| Formula | System | Method | Remark | Result |
|---|---|---|---|---|
| bond-breaking step CH3CH2I* → CH3CHI* + H* on chlorine-precovered rhodium (111), 6.0 Cl nm⁻² | slab cell with a surface area of 1.01 nm² | harmonic transition-state theory on rev-vdW-DF2 | this method missed its lab check on clean surfaces' barriers; any barrier to entering the layer is left out | log10 of the reaction probability per collision from the gas (300 °C, if the layer doesn't block it) -3.2 |
| the reaction Ir(C2H4)2(Cp)* → Ir(cyclo[CCHCHCHCH])(C2H4)2* + H* on Ir(111) precovered with 3.7 NH per nm² | 1.61 nm² cell | harmonic transition-state theory on rev-vdW-DF2 | this method missed its lab check on clean surfaces' barriers; the layer has a lower arrangement that the search missed; the layer rearranges into a lower form than its reference; the search may have missed a lower arrangement of the layer; any barrier to entering the layer is left out; may be too fast, as any rise to the separated fragments isn't counted | log10 of the reaction probability per collision from the gas (300 °C, if the layer doesn't block it) -0.1 |
| the reaction Ru(acac)2(CO)2* → Ru(CH3C(O)CC(CH3)O)(acac)(CO)2* + H* on Al-terminated RuAl(100) precovered with 14.9 Al per nm² | 1.61 nm² cell, acac: acetylacetonate | harmonic transition-state theory on r2SCAN+rVV10//rev-vdW-DF2 | the same calculation in rev-vdW-DF2 missed its lab check on clean surfaces' barriers; the layer is metastable; may be too fast, as any rise to the separated fragments isn't counted | log10 of the reaction probability per collision from the gas (300 °C) -4.2 |
| H2O(ads) → OH(ads) + H(ads) on Ru(0001) with 1.3 nm⁻² of preadsorbed hexafluoroacetylacetonate | 1.59 nm² cell, hfac: hexafluoroacetylacetonate | harmonic transition-state theory on optB88-vdW//rev-vdW-DF2 | the same calculation in rev-vdW-DF2 missed its lab check on clean surfaces' barriers; the barrier may be too high, as the path starts above the reactants' lowest state; any barrier to entering the layer is left out | log10 of the reaction probability per collision from the gas (300 °C, if the layer doesn't block it) -3.5 |